Relaxed structures from a DFT study of Pt on Si's site in SiC (F-43m)

They can include metastable forms and reference structures, such as a clean host or a free molecule. Learned potentials proposed many of the starting structures, and made any amorphous part.

A periodic cell (C128PtSi127, charge +1, net moment 1 μB), relaxed in HSE06:
256
Lattice="-8.6976 8.6976 8.6976 8.6976 -8.6976 8.6976 8.6976 8.6976 -8.6976" pbc="T T T"
Si 6.509 8.711 -6.51
C 5.435 7.603 -5.436
C 9.782 7.605 -5.44
Si 4.35 4.35 -4.351
Si 6.526 6.518 -4.345
Si 10.875 6.518 -4.345
Si 4.347 8.7 -4.348
C 3.261 3.266 -3.262
C 7.609 3.255 -3.256
C 11.959 3.262 -3.261
C 5.436 5.436 -3.262
C 9.784 5.434 -3.262
C 3.264 7.612 -3.264
C 7.611 7.61 -3.266
C 5.438 9.784 -3.264
C 3.263 11.954 -3.264
Si 4.352 2.18 -2.178
Si 8.698 2.171 -2.17
Si 13.042 2.179 -2.172
Si 6.525 4.349 -2.174
Si 10.871 4.349 -2.172
Si 2.183 4.37 -2.183
Si 4.353 6.529 -2.176
Si 8.698 6.522 -2.175
Si 2.175 8.698 -2.176
Si 6.525 8.698 -2.175
Si 4.35 10.869 -2.174
Si 2.176 13.033 -2.177
C 3.257 1.092 -1.085
C 7.608 1.086 -1.085
C 11.963 1.087 -1.086
C 1.093 3.291 -1.093
C 5.435 3.264 -1.087
C 9.785 3.261 -1.086
C 3.267 5.445 -1.089
C 7.611 5.436 -1.088
C 1.088 7.612 -1.088
C 5.44 7.613 -1.089
C 9.782 7.611 -1.089
C 3.264 9.782 -1.088
C 1.088 11.951 -1.089
C 5.441 11.953 -1.088
C 3.275 14.113 -1.09
C 1.141 16.19 -1.142
Pt -0.001 0 0
Si 4.348 0 0
Si 8.697 0 0
Si 13.046 0 0
Si 2.2 2.226 -0.024
Si 6.522 2.175 -0.001
Si 10.872 2.175 0
Si 8.697 4.349 0
Si -0.001 4.37 0
Si 4.359 4.363 -0.004
Si 2.177 6.53 0
Si 6.527 6.527 -0.001
Si -0.001 8.698 0
Si 4.352 8.698 0
Si 2.177 10.865 0
Si -0.001 13.026 0
Si 4.359 13.032 0.004
Si 2.2 15.169 0.024
C 5.431 1.087 1.086
C 9.786 1.086 1.085
C 14.137 1.092 1.085
C 1.141 1.205 1.142
C -1.094 3.291 1.093
C 3.275 3.282 1.09
C 7.609 3.261 1.086
C 11.959 3.264 1.087
C 1.088 5.444 1.089
C 5.441 5.442 1.088
C 9.783 5.436 1.088
C -1.089 7.612 1.088
C 3.264 7.613 1.088
C 7.612 7.611 1.089
C 1.088 9.783 1.088
C 5.44 9.783 1.089
C 3.267 11.95 1.088
C -1.09 11.951 1.089
C 1.093 14.104 1.093
C -1.143 16.19 1.142
Si 8.698 -2.171 2.17
Si 2.187 -0.014 2.188
Si 6.522 -0.001 2.172
Si 10.872 0.001 2.172
Si -0.025 2.226 2.2
Si 4.352 2.179 2.171
Si 8.696 2.171 2.17
Si 13.042 2.18 2.178
Si 6.523 4.349 2.172
Si 10.869 4.349 2.174
Si -2.184 4.37 2.183
Si 2.176 4.362 2.176
Si -0.001 6.53 2.177
Si 4.35 6.526 2.174
Si 8.697 6.522 2.174
Si -2.176 8.698 2.176
Si 2.175 8.697 2.176
Si 6.525 8.697 2.175
Si 0 10.865 2.177
Si 4.353 10.866 2.176
Si -2.177 13.033 2.176
Si 2.183 13.025 2.183
Si 0.024 15.169 2.2
C 7.609 -3.255 3.256
C 11.959 -3.262 3.261
C 5.433 -1.087 3.259
C 9.786 -1.085 3.257
C -1.086 1.092 3.257
C 3.261 1.094 3.262
C 7.608 1.085 3.257
C 11.961 1.086 3.259
C -3.262 3.266 3.262
C 1.089 3.282 3.275
C 5.435 3.262 3.261
C 9.785 3.255 3.256
C -1.089 5.445 3.267
C 3.263 5.441 3.264
C 7.61 5.434 3.262
C 11.958 5.436 3.262
C -3.265 7.612 3.264
C 1.088 7.613 3.264
C 5.438 7.611 3.264
C 9.783 7.61 3.265
C -1.089 9.782 3.264
C 3.264 9.783 3.264
C 1.088 11.95 3.267
C -3.264 11.954 3.264
C -1.091 14.113 3.275
C 3.261 14.13 3.262
Si 8.701 -4.334 4.338
Si 6.523 -2.171 4.347
Si 10.873 -2.169 4.344
Si -0.001 0 4.349
Si 4.349 -0.003 4.35
Si 8.697 0 4.345
Si 6.521 2.169 4.344
Si 10.871 2.171 4.347
Si 4.346 4.347 4.347
Si 8.693 4.334 4.338
Si 6.519 6.517 4.345
Si 10.869 6.518 4.345
Si -4.348 8.7 4.348
Si 4.347 8.695 4.348
Si 4.35 -4.35 4.35
Si -2.179 2.18 4.353
Si 2.171 2.179 4.353
Si -4.351 4.35 4.35
Si -0.004 4.363 4.36
Si -2.177 6.529 4.354
Si 2.174 6.526 4.351
Si -0.001 8.698 4.353
Si -2.175 10.869 4.351
Si 2.176 10.866 4.354
Si 0.003 13.032 4.36
C 7.607 -5.416 5.422
C 5.433 -3.257 5.434
C 9.786 -3.252 5.43
C 3.259 -1.087 5.434
C 7.609 -1.085 5.433
C 1.085 1.087 5.432
C 5.433 1.086 5.433
C 9.785 1.085 5.433
C -1.088 3.264 5.436
C 3.26 3.262 5.436
C 7.609 3.252 5.43
C -3.262 5.436 5.437
C 1.087 5.442 5.441
C 5.435 5.432 5.436
C 9.787 5.416 5.422
C -5.436 7.603 5.436
C -1.089 7.613 5.44
C 3.263 7.611 5.438
C 7.612 7.605 5.44
C -3.265 9.784 5.438
C 1.088 9.783 5.44
C 5.435 9.792 5.436
Si 8.721 -6.472 6.497
Si 6.521 -4.336 6.521
Si 4.346 -2.171 6.523
Si 8.697 -2.168 6.52
Si 2.171 -0.001 6.522
Si 6.521 -0.001 6.522
Si -0.001 2.175 6.523
Si 4.343 2.169 6.521
Si 8.697 2.168 6.52
Si -2.175 4.349 6.525
Si 2.172 4.349 6.523
Si 6.514 4.327 6.514
Si -4.346 6.518 6.526
Si -0.001 6.527 6.528
Si 4.344 6.517 6.52
Si 8.673 6.471 6.497
Si -6.51 8.711 6.51
Si -2.176 8.698 6.526
Si 2.174 8.697 6.526
Si 6.509 8.684 6.51
C 7.556 -7.493 7.556
C 5.422 -5.416 7.608
C 3.256 -3.255 7.61
C 7.608 -3.254 7.609
C 5.433 -1.085 7.609
C -1.085 1.086 7.609
C 3.257 1.085 7.609
C 7.609 1.085 7.609
C 1.086 3.261 7.61
C 5.43 3.252 7.609
C -1.089 5.436 7.611
C 3.261 5.434 7.61
C 7.604 5.406 7.604
C -3.266 7.61 7.612
C 1.088 7.611 7.613
C 5.439 7.605 7.613
Si 6.497 -6.472 8.722
Si 4.337 -4.334 8.701
Si 2.169 -2.171 8.698
Si 6.52 -2.168 8.698
Si -0.001 0 8.698
Si 4.344 0 8.698
Si -2.171 2.171 8.698
Si 2.169 2.171 8.697
Si 6.52 2.168 8.697
Si -0.001 4.349 8.698
Si 4.337 4.334 8.694
Si -2.175 6.522 8.698
Si 2.174 6.522 8.697
Si 6.497 6.471 8.673
C 5.43 -3.252 9.786
C 3.257 -1.085 9.786
C 1.084 1.086 9.786
C 5.433 1.085 9.786
C -1.087 3.261 9.786
C 3.255 3.255 9.785
C -3.262 5.434 9.785
C 1.087 5.436 9.784
C 5.422 5.416 9.787
C -5.441 7.605 9.783
C -1.089 7.611 9.782
C 3.265 7.61 9.783
Si 4.343 -2.169 10.874
Si 2.171 0.001 10.873
Si 0 2.175 10.872
Si 4.346 2.171 10.872
Si -2.173 4.349 10.872
Si 2.173 4.349 10.87
Si -4.345 6.518 10.875
Si 4.344 6.518 10.869
C -1.086 1.087 11.963
C 3.259 1.086 11.961
C -3.261 3.262 11.959
C 1.086 3.264 11.959
Si -0.001 0 13.046
Si -2.172 2.179 13.043
Si 2.177 2.18 13.042
C 1.084 1.092 14.138

A periodic cell (C128PtSi127), relaxed in r2SCAN:
256
Lattice="-8.7133 8.7133 8.7133 8.7133 -8.7133 8.7133 8.7133 8.7133 -8.7133" pbc="T T T"
C 7.569 7.57 -7.457
Si 8.728 6.523 -6.475
Si 6.523 8.728 -6.475
C 7.623 5.424 -5.415
C 5.424 7.623 -5.415
Si 4.357 4.357 -4.356
Si 8.715 4.344 -4.339
Si 6.531 6.531 -4.343
Si 4.344 8.715 -4.339
C 7.623 3.258 -3.257
C 5.442 5.442 -3.259
C 9.804 5.437 -3.253
C 3.258 7.623 -3.257
C 7.621 7.621 -3.255
C 5.437 9.804 -3.253
Si 8.714 2.172 -2.173
Si 10.894 4.35 -2.172
Si 6.532 4.351 -2.173
Si 4.351 6.532 -2.173
Si 8.713 6.53 -2.171
Si 6.53 8.713 -2.171
Si 4.35 10.895 -2.172
C 5.44 3.262 -1.088
C 9.805 3.26 -1.086
C 3.262 5.44 -1.088
C 7.622 5.44 -1.085
C 5.44 7.622 -1.085
C 3.26 9.805 -1.086
Pt 0 0 0
Si 4.345 0 0
Si 8.713 0 0
Si 13.081 0 0
Si 2.169 2.169 0.003
Si 6.53 2.173 -0.001
Si 10.896 2.173 0.001
Si 0 4.345 0
Si 4.351 4.351 0
Si 8.713 4.35 0
Si 2.173 6.53 0
Si 6.531 6.531 0
Si 0 8.713 0
Si 4.35 8.713 0
Si 2.173 10.896 0.001
Si 0 13.081 0
C 3.254 -1.083 1.095
C 7.622 -1.085 1.088
C 11.987 -1.087 1.089
C 5.439 1.086 1.089
C 9.804 1.085 1.088
C 14.172 1.082 1.096
C -1.083 3.254 1.096
C 3.263 3.263 1.098
C 7.621 3.26 1.086
C 11.986 3.262 1.088
C 1.086 5.439 1.089
C 5.44 5.44 1.087
C 9.804 5.44 1.085
C -1.086 7.622 1.088
C 3.26 7.621 1.086
C 7.622 7.622 1.086
C 1.085 9.805 1.088
C 5.44 9.804 1.085
C -1.087 11.987 1.089
C 3.262 11.986 1.088
C 1.082 14.172 1.096
C 1.143 1.143 1.256
Si 4.351 -2.177 2.18
Si 8.714 -2.172 2.173
Si 13.07 -2.173 2.186
Si 2.19 -0.016 2.238
Si 6.531 0 2.179
Si 10.895 0 2.179
Si -0.016 2.19 2.238
Si 4.355 2.172 2.186
Si 8.712 2.172 2.173
Si 13.075 2.176 2.18
Si 6.531 4.35 2.172
Si -2.177 4.351 2.18
Si 2.172 4.356 2.186
Si 10.894 4.351 2.173
Si 0 6.531 2.179
Si 4.35 6.532 2.172
Si 8.713 6.53 2.171
Si -2.172 8.714 2.173
Si 2.172 8.712 2.173
Si 6.53 8.713 2.171
Si 0 10.895 2.179
Si 4.351 10.894 2.173
Si -2.173 13.071 2.186
Si 2.176 13.075 2.18
C 3.266 -3.266 3.273
C 11.981 -3.267 3.268
C 1.097 -1.098 3.313
C 5.444 -1.089 3.269
C 9.804 -1.088 3.267
C -1.098 1.097 3.313
C 3.288 1.089 3.298
C 7.622 1.088 3.267
C 11.982 1.089 3.269
C -3.267 3.266 3.273
C 1.089 3.289 3.298
C 5.445 3.266 3.268
C 9.803 3.258 3.257
C -1.09 5.444 3.269
C 3.266 5.445 3.268
C 7.622 5.437 3.254
C 1.088 7.622 3.267
C 5.437 7.622 3.254
C -1.088 9.804 3.267
C 3.258 9.803 3.257
C -3.267 11.981 3.268
C 1.089 11.982 3.269
Si 8.711 4.344 4.339
Si 6.527 6.527 4.332
Si 4.344 8.711 4.339
Si 4.357 -4.357 4.356
Si 2.186 -2.186 4.382
Si 6.535 -2.178 4.355
Si 10.891 -2.178 4.359
Si 0 0 4.381
Si 4.369 -0.002 4.374
Si 8.713 0 4.357
Si -2.187 2.186 4.382
Si 2.181 2.181 4.37
Si 6.535 2.178 4.359
Si 10.891 2.178 4.355
Si -4.357 4.357 4.356
Si -0.002 4.369 4.374
Si 4.356 4.356 4.357
Si -2.179 6.535 4.355
Si 2.177 6.535 4.359
Si 0 8.713 4.357
Si -2.178 10.891 4.359
Si 2.178 10.891 4.355
C 5.447 -3.268 5.445
C 9.802 -3.269 5.444
C 7.625 -1.091 5.446
C 9.801 1.091 5.446
C 7.624 3.269 5.444
C 11.979 3.268 5.445
C -3.268 5.447 5.445
C 5.447 5.447 5.441
C 9.803 5.424 5.415
C -1.091 7.625 5.446
C 3.269 7.624 5.444
C 7.615 7.615 5.4
C -3.27 9.802 5.444
C 1.09 9.801 5.446
C 5.424 9.803 5.416
C 3.268 11.98 5.445
C 3.276 -1.092 5.46
C 1.092 1.092 5.459
C 5.454 1.09 5.457
C -1.092 3.276 5.46
C 3.271 3.271 5.454
C 1.089 5.454 5.457
Si 6.54 -4.358 6.527
Si 10.89 -4.362 6.533
Si 4.363 -2.182 6.541
Si 8.713 -2.182 6.535
Si 2.182 0 6.543
Si 6.541 -0.001 6.54
Si 10.885 0 6.54
Si 0 2.183 6.543
Si 4.361 2.181 6.54
Si 8.713 2.182 6.535
Si -2.182 4.363 6.541
Si 2.181 4.362 6.54
Si 6.536 4.362 6.533
Si 10.886 4.357 6.527
Si -4.358 6.54 6.527
Si -0.001 6.541 6.54
Si 4.362 6.536 6.533
Si 8.698 6.523 6.476
Si -2.182 8.713 6.535
Si 2.182 8.713 6.535
Si 6.523 8.698 6.476
Si -4.362 10.89 6.533
Si 4.357 10.886 6.527
C 5.45 -5.45 7.616
C 9.796 -5.46 7.618
C 3.272 -3.273 7.627
C 7.626 -3.275 7.624
C 1.091 -1.091 7.627
C 5.452 -1.092 7.628
C 9.798 -1.092 7.626
C -1.091 1.091 7.627
C 3.272 1.091 7.628
C 7.628 1.091 7.626
C -3.273 3.272 7.627
C 1.091 3.272 7.628
C 5.451 3.273 7.625
C 9.8 3.274 7.624
C -5.45 5.45 7.616
C -1.092 5.453 7.628
C 3.273 5.451 7.625
C 7.63 5.459 7.618
C -3.275 7.626 7.624
C 1.091 7.628 7.626
C 5.459 7.63 7.618
C -5.46 9.796 7.618
C -1.092 9.798 7.626
C 3.274 9.8 7.624
Si 6.544 -6.545 8.71
Si 4.362 -4.362 8.713
Si 2.181 -2.182 8.713
Si 6.54 -2.183 8.714
Si 0 0 8.713
Si 4.363 0 8.713
Si -2.182 2.182 8.713
Si 2.181 2.182 8.713
Si 6.54 2.183 8.713
Si -4.362 4.362 8.713
Si 0 4.363 8.713
Si 4.362 4.362 8.713
Si -6.545 6.544 8.71
Si -2.183 6.54 8.714
Si 2.183 6.54 8.713
Si 6.544 6.544 8.716
C 5.451 -3.274 9.801
C 3.272 -1.091 9.799
C 1.091 1.091 9.799
C 5.452 1.091 9.799
C -1.092 3.272 9.799
C 3.272 3.272 9.8
C 5.45 5.45 9.811
C -3.274 5.451 9.801
C 1.091 5.452 9.799
Si 4.361 -2.182 10.887
Si 2.182 -0.001 10.884
Si -0.001 2.183 10.884
Si 4.363 2.181 10.885
Si -2.182 4.362 10.887
Si 2.181 4.363 10.885
C 3.271 -3.272 11.973
C 1.092 -1.093 11.968
C 5.454 -1.09 11.97
C -1.093 1.092 11.968
C 3.276 1.091 11.967
C -3.272 3.271 11.973
C 1.091 3.276 11.967
C -1.09 5.454 11.97
Si 0 0 13.046
Si 2.186 2.186 13.045
Si 2.181 -2.182 13.057
Si 4.369 0.002 13.053
Si -2.182 2.181 13.057
Si 0.002 4.369 13.053
C 3.288 -1.09 14.129
C 1.097 1.097 14.114
C -1.09 3.288 14.129
C 3.266 3.266 14.154
Si 2.19 0.015 15.189
Si 0.015 2.19 15.189
C 1.143 -1.144 16.17
C -1.144 1.143 16.171

A periodic cell (C128PtSi127), relaxed in HSE06:
256
Lattice="-8.6976 8.6976 8.6976 8.6976 -8.6976 8.6976 8.6976 8.6976 -8.6976" pbc="T T T"
C 7.563 7.564 -7.444
Si 8.714 6.511 -6.461
Si 6.51 8.714 -6.461
C 7.61 5.415 -5.405
C 5.415 7.611 -5.405
Si 4.349 4.349 -4.349
Si 8.699 4.336 -4.331
Si 6.52 6.52 -4.335
Si 4.336 8.7 -4.331
C 7.609 3.253 -3.251
C 5.431 5.432 -3.253
C 3.252 7.61 -3.251
C 9.787 5.427 -3.247
C 7.607 7.607 -3.248
C 5.426 9.787 -3.247
Si 8.698 2.168 -2.169
Si 6.519 4.343 -2.169
Si 10.875 4.342 -2.168
Si 4.343 6.52 -2.169
Si 8.697 6.518 -2.166
Si 6.518 8.697 -2.166
Si 4.341 10.876 -2.168
C 5.429 3.256 -1.086
C 9.787 3.254 -1.084
C 3.255 5.43 -1.086
C 7.608 5.431 -1.083
C 5.43 7.608 -1.083
C 3.254 9.788 -1.084
Pt -0.001 0 0
Si 4.337 0 0
Si 8.697 0 0
Si 13.058 0 0
Si 2.162 2.162 0.004
Si 6.518 2.169 -0.001
Si 10.876 2.169 0.001
Si -0.001 4.337 0
Si 4.342 4.342 0
Si 8.697 4.342 0
Si 2.168 6.518 -0.001
Si 6.519 6.519 0
Si -0.001 8.698 0
Si 4.342 8.698 0
Si 2.168 10.877 0.001
Si -0.001 13.058 0
C 3.246 -1.08 1.094
C 7.607 -1.083 1.086
C 11.966 -1.085 1.087
C 5.428 1.085 1.087
C 9.787 1.083 1.086
C 14.148 1.08 1.094
C -1.081 3.247 1.094
C 3.255 3.255 1.095
C 7.607 3.254 1.084
C 11.965 3.256 1.086
C 1.084 5.429 1.087
C 5.429 5.43 1.084
C 9.786 5.431 1.083
C -1.084 7.608 1.086
C 3.254 7.608 1.084
C 7.608 7.608 1.084
C 1.082 9.787 1.086
C 5.43 9.787 1.083
C -1.085 11.967 1.087
C 3.255 11.966 1.086
C 1.08 14.148 1.094
C 1.133 1.134 1.253
Si 4.342 -2.173 2.176
Si 8.698 -2.168 2.169
Si 13.048 -2.168 2.182
Si 2.186 -0.016 2.236
Si 6.519 0 2.175
Si 10.875 0 2.175
Si -0.017 2.187 2.236
Si 4.346 2.168 2.182
Si 8.696 2.168 2.169
Si 13.052 2.173 2.176
Si -2.173 4.343 2.176
Si 2.168 4.347 2.182
Si 6.519 4.342 2.168
Si 10.875 4.343 2.169
Si -0.001 6.519 2.175
Si 4.341 6.52 2.168
Si 8.697 6.518 2.166
Si -2.168 8.698 2.169
Si 2.167 8.697 2.169
Si 6.518 8.698 2.166
Si -0.001 10.876 2.175
Si 4.343 10.875 2.169
Si -2.169 13.048 2.182
Si 2.172 13.052 2.176
C 7.608 5.427 3.247
C 5.426 7.608 3.247
C 3.26 -3.26 3.267
C 11.959 -3.26 3.262
C 1.096 -1.096 3.31
C 5.433 -1.087 3.264
C 9.786 -1.086 3.261
C -1.097 1.096 3.31
C 3.282 1.087 3.293
C 7.608 1.086 3.261
C 11.961 1.087 3.264
C -3.261 3.26 3.267
C 1.087 3.282 3.293
C 5.435 3.26 3.262
C 9.785 3.253 3.251
C -1.088 5.434 3.264
C 3.26 5.435 3.262
C 1.085 7.609 3.261
C -1.087 9.787 3.261
C 3.252 9.786 3.251
C -3.261 11.96 3.262
C 1.087 11.961 3.264
Si 4.349 -4.349 4.349
Si 6.523 -2.174 4.347
Si 8.697 0 4.349
Si 10.871 2.174 4.347
Si -4.35 4.349 4.349
Si 4.348 4.348 4.349
Si 8.695 4.336 4.331
Si -2.175 6.524 4.347
Si 6.514 6.515 4.322
Si -0.001 8.698 4.349
Si 4.336 8.696 4.331
Si 2.174 10.872 4.347
Si 2.182 -2.183 4.376
Si 10.871 -2.174 4.351
Si -0.001 0 4.375
Si 4.361 -0.002 4.367
Si -2.184 2.183 4.376
Si 2.177 2.177 4.363
Si 6.523 2.174 4.351
Si -0.002 4.361 4.367
Si 2.173 6.523 4.351
Si -2.175 10.872 4.351
C 5.437 -3.262 5.435
C 9.784 -3.264 5.434
C 7.611 -1.089 5.436
C 1.09 1.091 5.45
C 5.445 1.088 5.447
C 9.783 1.089 5.436
C 3.265 3.266 5.444
C 7.61 3.264 5.434
C 11.957 3.262 5.435
C -3.263 5.438 5.435
C 1.087 5.445 5.447
C 5.437 5.437 5.43
C 9.784 5.416 5.405
C -1.09 7.612 5.436
C 3.263 7.611 5.434
C 7.601 7.601 5.388
C -3.264 9.785 5.434
C 1.088 9.784 5.436
C 5.415 9.785 5.405
C 3.262 11.958 5.435
C 3.27 -1.089 5.451
C -1.09 3.271 5.451
Si 6.529 -4.351 6.515
Si 10.87 -4.355 6.522
Si 4.356 -2.178 6.53
Si 8.697 -2.178 6.523
Si 2.179 0 6.531
Si 6.529 -0.001 6.528
Si 10.865 0.001 6.528
Si 0 2.179 6.531
Si 4.354 2.178 6.528
Si 8.697 2.178 6.523
Si -2.179 4.356 6.53
Si 2.177 4.354 6.528
Si 6.525 4.355 6.522
Si 10.865 4.351 6.515
Si -4.351 6.529 6.515
Si -0.001 6.53 6.528
Si 4.354 6.525 6.522
Si 8.68 6.511 6.461
Si -2.179 8.698 6.523
Si 2.178 8.698 6.523
Si 6.51 8.681 6.461
Si -4.355 10.87 6.522
Si 4.35 10.866 6.515
C 9.777 -5.451 7.604
C 5.442 -5.442 7.603
C 3.267 -3.268 7.613
C 7.613 -3.269 7.61
C 1.089 -1.089 7.614
C 5.443 -1.09 7.614
C 9.78 -1.09 7.612
C -1.09 1.089 7.614
C 3.267 1.089 7.614
C 7.614 1.09 7.612
C -3.268 3.268 7.613
C 1.089 3.267 7.614
C 5.441 3.268 7.612
C 9.782 3.269 7.61
C -5.443 5.442 7.603
C -1.09 5.444 7.614
C 3.267 5.442 7.612
C 7.617 5.451 7.604
C -3.27 7.613 7.61
C 1.089 7.615 7.612
C 5.45 7.617 7.604
C -5.451 9.778 7.604
C -1.09 9.781 7.612
C 3.268 9.782 7.61
Si 6.535 -6.535 8.693
Si 4.355 -4.355 8.697
Si 2.178 -2.178 8.697
Si 6.528 -2.179 8.698
Si -0.001 0 8.698
Si 4.355 0 8.698
Si -2.179 2.178 8.697
Si 2.178 2.178 8.698
Si 6.528 2.179 8.697
Si -4.356 4.355 8.697
Si -0.001 4.356 8.698
Si 4.355 4.355 8.698
Si -6.536 6.535 8.693
Si -2.18 6.529 8.698
Si 2.179 6.529 8.697
Si 6.535 6.535 8.702
C 5.441 -3.268 9.784
C 3.267 -1.089 9.781
C 1.089 1.089 9.781
C 5.443 1.09 9.781
C -1.09 3.267 9.781
C 3.267 3.268 9.782
C -3.269 5.442 9.784
C 1.089 5.444 9.781
C 5.442 5.443 9.793
Si 4.354 -2.178 10.867
Si 2.179 0 10.864
Si -0.001 2.179 10.864
Si 4.356 2.178 10.865
Si -2.178 4.354 10.867
Si 2.177 4.356 10.865
C 1.09 -1.091 11.946
C 5.445 -1.088 11.948
C -1.091 1.091 11.946
C 3.27 1.089 11.944
C 1.089 3.271 11.944
C -1.089 5.445 11.948
C 3.265 -3.266 11.951
C -3.266 3.266 11.951
Si 2.177 -2.177 13.033
Si -0.001 0 13.02
Si 4.361 0.002 13.028
Si -2.178 2.178 13.033
Si 2.182 2.183 13.02
Si 0.001 4.361 13.028
C 3.282 -1.087 14.103
C 1.096 1.096 14.085
C -1.088 3.282 14.103
C 3.26 3.26 14.128
Si 2.186 0.017 15.159
Si 0.016 2.187 15.159
C 1.133 -1.134 16.142
C -1.134 1.134 16.142
